Computed values

[SevenNet-l3i5 (machine-learned potential)] Ti2V4TaNbSi8 in No. 38, -1.6% uniaxial strain along [100] (remark: doubtful: it relaxed to a cell whose proportions differ from the given one's by over 8%): energy relative to the unstrained cell = 2.770 meV/atom, uniaxial stress, positive in tension = -3.843 GPa
[PBE+U] AgMnFeF6 in No. 150: lattice constant a = 9.312 Å, lattice constant c = 5.270 Å
[PBE+D3(BJ)] copper(II) selenide (CuSe) in No. 129: lattice constant a = 3.709 Å, lattice constant c = 5.238 Å, density = 6.569 g/cm³, mean distance to the nearest neighbour = 2.425 Å, shortest distance from Cu to its first shell of neighbours = 2.425 Å, longest distance from Cu to its first shell of neighbours = 2.622 Å; vs experiment: CuSe (klockmannite, P63/mmc): density 6.122 g/cm³ (298 K, X-ray density)
[PW91] orthorhombic zinc germanium nitride: computed smallest direct gap = 1.706 eV; vs experiment: band gap 3.3 eV (orthorhombic)